First-principles data

Hf1 Ir3 Y2 (P4/mmm, tetragonal) by DFT (r2SCAN) -> lattice constant a 3.260 Å, lattice constant c 10.78 Å
Ca1 Sc1 Sn6 (P4/mmm, tetragonal), point defect Hf_Sc, 1/4 substitution by DFT-PBEsol -> lattice constant a 4.647 Å, lattice constant c 9.111 Å, mean distance from the doped site to its 12 nearest neighbours 3.214 Å, change in volume per atom -0.153 %
stannite copper cadmium tin selenide, point defect Mn_Cu, 10% Mn doping by DFT (r2SCAN) -> lattice constant a 5.879 Å, lattice constant c 11.55 Å, mean distance from the doped site to its 4 nearest neighbours 2.535 Å, change in volume per atom 1.617 %
Al3 Ga1 In2 Sb6 (Pm, monoclinic), point defect Si_Sb (site 4 of 6), 1/24 substitution by DFT (r2SCAN) -> lattice constant a 7.689 Å, lattice constant b 4.420 Å, lattice constant c 10.88 Å, mean distance from the doped site to its 4 nearest neighbours 2.483 Å, change in volume per atom -1.079 %
Mg2 Ti1 Zr2 (I4/mmm, tetragonal) by DFT (r2SCAN) -> lattice constant a 3.044 Å, lattice constant c 23.46 Å
Nb1 O4 Ru1 (R3̄m, rhombohedral) by DFT (r2SCAN) -> lattice constant a 3.496 Å, lattice constant c 16.75 Å
Ge1 Hf1 Ti1 (P4/nmm, tetragonal) by DFT (r2SCAN) -> lattice constant a 3.797 Å, lattice constant c 7.347 Å
Al8 Ba1 Ca3 (Cm, monoclinic), point defect In_Al (site 2 of 4), 1/24 substitution by DFT (r2SCAN) -> lattice constant a 9.956 Å, lattice constant b 5.737 Å, lattice constant c 10.06 Å, mean distance from the doped site to its 6 nearest neighbours 2.914 Å, change in volume per atom 1.005 %
S3 Se1 Sn1 W1 (Pmm2, orthorhombic), point defect Ga_Sn (next to 6 S), 25% Ga doping by rVV10 (remark: doubtful: the k-mesh, or the interpolation on it, may be too coarse) -> lattice constant a 3.381 Å, lattice constant b 10.86 Å, lattice constant c 7.143 Å, mean distance from the doped site to its 6 nearest neighbours 2.935 Å, change in volume per atom -1.588 %
Mo5 W7 (Cmmm, orthorhombic), W-site vanadium (site 2 of 3), 1/14 substitution by DFT (r2SCAN) -> lattice constant a 6.311 Å, lattice constant b 18.90 Å, lattice constant c 3.156 Å, mean distance from the doped site to its 8 nearest neighbours 2.716 Å, change in volume per atom -0.693 %
epsilon-diiron nitride, point defect C_N (site 1 of 2), 1/9 substitution by DFT (r2SCAN) -> lattice constant a 4.941 Å, lattice constant c 4.402 Å, mean distance from the doped site to its 6 nearest neighbours 1.971 Å, change in volume per atom -1.090 %
Cu1 Ta1 Zn2, (110)-oriented film, film thickness ~8 Å by DFT-PBEsol -> lattice constant a 3.948 Å, lattice constant b 7.153 Å, mean distance to the nearest neighbour 2.558 Å, height between the outermost atoms 5.928 Å
Cd2Zn3S2Se3 (Cm) by DFT (r2SCAN) -> lattice constant a 7.014 Å, lattice constant b 4.050 Å, lattice constant c 16.88 Å
americium(III) oxychloride (AmOCl) (P4/nmm, tetragonal) by DFT-PBEsol -> lattice constant a 3.946 Å, lattice constant c 6.681 Å; vs experiment: a = 4, c = 6.78 Å (tetragonal)
zircon lutetium vanadate, point defect La_Lu, 1/6 substitution by DFT-PBEsol -> lattice constant a 7.082 Å, lattice constant c 6.225 Å, mean distance from the doped site to its 8 nearest neighbours 2.427 Å, change in volume per atom 2.981 %
Ag2 S3 Sn1 Te1 Zn1 (P1, triclinic), point defect Se_Te, 1/4 substitution by DFT (r2SCAN) -> lattice constant a 5.631 Å, lattice constant b 5.633 Å, lattice constant c 7.328 Å, mean distance from the doped site to its 4 nearest neighbours 2.626 Å, change in volume per atom -1.180 %
HfTiTe4 (P2/m), Ta substituting for Hf, 1 in 4 by r2SCAN+D3(BJ) -> lattice constant a 6.674 Å, lattice constant b 3.841 Å, lattice constant c 6.654 Å, mean distance from the doped site to its 6 nearest neighbours 2.795 Å, change in volume per atom -1.635 %
F1 H4 Mn1 O5 P1 (P1̄, triclinic) by r2SCAN+rVV10 -> lattice constant a 5.435 Å, lattice constant b 5.648 Å, lattice constant c 7.872 Å
V2Ir3Al (P4/mmm), Ge substituting for Al, 1 in 4 by DFT (r2SCAN) -> lattice constant a 2.792 Å, lattice constant c 10.50 Å, mean distance from the doped site to its 12 nearest neighbours 2.660 Å, change in volume per atom 0.312 %
aluminium (Al) (I4/mmm, tetragonal), point defect Ir_Al, 1.56% Ir doping by DFT-PBEsol -> lattice constant a 2.826 Å, lattice constant c 4.012 Å, mean distance from the doped site to its 12 nearest neighbours 2.762 Å, change in volume per atom -0.940 %
TlGe3SbTe5 (Cm), Se substituting for Te (site 3 of 5), 1 in 15 by DFT (r2SCAN) -> lattice constant a 7.390 Å, lattice constant b 4.266 Å, lattice constant c 19.17 Å, mean distance from the doped site to its 6 nearest neighbours 2.999 Å, change in volume per atom -0.908 %
Cu1 Se3 Te4 Y8 (R3̄m, rhombohedral) by DFT (r2SCAN) -> lattice constant a 8.392 Å, lattice constant c 21.07 Å
F1 Se1 Te1 (P1̄, triclinic) by rVV10 -> lattice constant a 3.747 Å, lattice constant b 6.056 Å, lattice constant c 6.862 Å
FeCo2Ga (Fm-3m), Sc substituting for Fe, 1 in 8 by DFT-PBEsol -> lattice constant a 5.666 Å, mean distance from the doped site to its 8 nearest neighbours 2.524 Å, change in volume per atom 1.588 %